Computed values

- AcK₂LaTe₄ [P2/m, No. 10]: r2SCAN average of the 6 shortest interatomic distances from the Te site 3.442 Å
- AuCuGaMg [F-43m, No. 216]: rVV10+SOC density of states N(E) averaged over approximately EF ± 0.2 eV 0.251 states/eV per atom, average Fermi velocity 11.07 10⁵ m/s, elastic stiffness constant C11 83.06 GPa, elastic stiffness constant C12 84.59 GPa, elastic stiffness constant C44 31.56 GPa
- ordered Hf₀.₅Zr₀.₅SeTe [P3m1, No. 156]: r2SCAN+rVV10 (remark: without LO-TO splitting) top zone-centre optical mode 243 1/cm
- AgBaBiSe₃ [P2₁/m, No. 11]: PBEsol (remark: doubtful) hole effective mass (harmonic mean over directions) 1.258 mₑ
- ordered Sn₀.₅Ge₀.₅O₂ [I-4m2, No. 119], under 5 GPa pressure: PET-OMAD-S (machine-learned potential) mean atomic volume 11.8 Å³/atom
- AsCuNa₂S₄ [I-42m, No. 121]: r2SCAN mean atomic volume 22.7 Å³/atom
- LiPtScSn [F-43m, No. 216], (001) biaxial strain, ε = +2%: PBEsol mean atomic volume 17.0 Å³/atom
- BiHgOS [C2, No. 5]: r2SCAN mean atomic volume 21.6 Å³/atom